DFT results

compound, symmetry, case, theory, remark, electron band mass [m₀]
NaMg3CdP3, Pmm2, -, DFT-r2SCAN, -, 0.41
CdHg2ZnS4, P1, -, DFT-PBEsol, -, 0.04
LiCaBN2, I-4m2, -, DFT-PBEsol, -, 0.54
SiGe5N8, Pm, [001]–[010] shear strain: +3.6%, DFT-PBEsol, -, 0.28
Sn6H16O4P2, P-1, +1.5% (100) biaxial strain, optB88-vdW, -, 0.57
ZrTiO4 (zirconium titanium oxide), P-421m, +2% axial strain in the [001] direction, DFT-PBEsol, doubtful, 1.24
elpasolite-type Cs2KBiBr6, -, -, BEEF-vdW, -, 0.59
Na2TlAsO4, I-42m, -, DFT-r2SCAN, -, 0.70
In2ScAl5N8 (indium scandium aluminum nitride), Cm, -, DFT-PBEsol, -, 0.27
In3Al2P5 (indium aluminum phosphide), R3m, -2% (11-20) biaxial strain, DFT-r2SCAN, -, 0.39
Ca3SO6, R-3, -, DFT (LDA), -, 0.90
HP1-SiS2, -, -3.6% axial strain in the [001] direction, HSE06+D3, -, 0.71
Pb4Te2SSe, Cm, -, DFT-r2SCAN, doubtful: it relaxed to a cell whose proportions differ from the given one's by over 8%, 0.46
PbZrF6 (lead zirconium fluoride), Cmme, -, mBJ, doubtful, 8.75
In3AlP3As, Cm, +2.4% (010) biaxial strain, DFT-r2SCAN, -, 0.09
Ca2Nb2O7 (calcium niobium oxide), C2/m, -1% (001) biaxial strain, DFT-r2SCAN, doubtful, 2.70